{"compound": "NbFeB", "space_group": "P-62m, no. 189", "method": "GGA-PBEsol", "DOS within ~0.2 eV of EF [states/eV per atom]": 0.689}
{"compound": "ZnSiSe3", "system": "freestanding sheet", "method": "r²SCAN", "DOS within ~0.2 eV of EF [states/eV per atom]": 0.211}
{"compound": "ordered SnS1.5Se0.5", "space_group": "P3m1, no. 156", "system": "at a pressure of 1.5 GPa", "method": "r2SCAN+rVV10", "remark": "doubtful", "DOS within ~0.2 eV of EF [states/eV per atom]": 0.132}
{"compound": "VNbN2", "space_group": "P3m1", "system": "at 3 GPa", "method": "WC", "DOS within ~0.2 eV of EF [states/eV per atom]": 0.541, "⟨vF⟩ [10⁵ m/s]": 2.677}
{"compound": "CaPd2Si2", "space_group": "I4/mmm", "method": "GGA-PBEsol", "DOS within ~0.2 eV of EF [states/eV per atom]": 0.520, "isotropically averaged Drude plasma energy [eV]": 5.256, "in-plane Drude plasma frequency [eV]": 5.186, "free-carrier plasma energy in the c direction [eV]": 5.394, "directionally averaged resistivity–mean free path product [10⁻¹⁶ Ω m²]": 10.79, "(ρλ)_ab [10⁻¹⁶ Ω m²]": 10.37}
{"compound": "Ti2CdSi", "space_group": "Pmmm, no. 47", "method": "GGA-PBEsol", "DOS within ~0.2 eV of EF [states/eV per atom]": 0.914, "⟨vF⟩ [10⁵ m/s]": 2.409}
{"compound": "D022 NbNi3", "method": "optB88-vdW", "DOS within ~0.2 eV of EF [states/eV per atom]": 0.437, "⟨vF⟩ [10⁵ m/s]": 3.954}
{"compound": "VHfS2Se2", "system": "freestanding sheet, isotropic in-plane strain of +1%", "method": "GGA-PBE", "remark": "doubtful", "DOS within ~0.2 eV of EF [states/eV per atom]": 0.499, "highest spin moment of any atom [μ_B]": 1.177, "strain energy Es [meV per atom]": 1.607, "mean in-plane 2D stress (positive = tensile) [N/m]": 0.752}
{"compound": "nickel monosilicide", "space_group": "F-43m, no. 216", "method": "LDA", "DOS within ~0.2 eV of EF [states/eV per atom]": 0.487, "⟨vF⟩ [10⁵ m/s]": 8.347}
{"compound": "dizirconium silicide", "space_group": "R-3m, no. 166", "method": "GGA-PBE", "DOS within ~0.2 eV of EF [states/eV per atom]": 0.428, "⟨vF⟩ [10⁵ m/s]": 2.802, "G_VRH [GPa]": 33.20, "Hill-averaged Young's modulus [GPa]": 89.26, "elastic stiffness c11 [GPa]": 117.5, "elastic stiffness c12 [GPa]": 85.97}
{"compound": "Mg3ZnSe4", "space_group": "Pm-3m", "method": "LDA", "remark": "doubtful", "DOS within ~0.2 eV of EF [states/eV per atom]": 0.063}
{"compound": "CuNi3Al4", "space_group": "P4/mmm, no. 123", "method": "GGA-PBEsol", "DOS within ~0.2 eV of EF [states/eV per atom]": 0.310}
{"compound": "BaZrTe6", "space_group": "Amm2, no. 38", "system": "+1.5% equibiaxial strain in (001), other strain components zero", "method": "PBE+D3(BJ)", "remark": "doubtful", "DOS within ~0.2 eV of EF [states/eV per atom]": 0.396}
{"compound": "silicon carbide", "space_group": "P-6m2, no. 187", "method": "r²SCAN", "DOS within ~0.2 eV of EF [states/eV per atom]": 0.262, "⟨vF⟩ [10⁵ m/s]": 11.40, "ΔE relative to R3m [meV per atom]": 1480}
{"compound": "CoAuAl6", "space_group": "P-6m2", "method": "GGA-PBEsol", "DOS within ~0.2 eV of EF [states/eV per atom]": 0.567}
{"compound": "VFe3N", "space_group": "P4/mmm, no. 123", "system": "-0.5% (110) biaxial strain", "method": "LDA", "DOS within ~0.2 eV of EF [states/eV per atom]": 1.016, "spin polarization near the Fermi level [%]": 12.80, "highest spin moment of any atom [μ_B]": 2.163}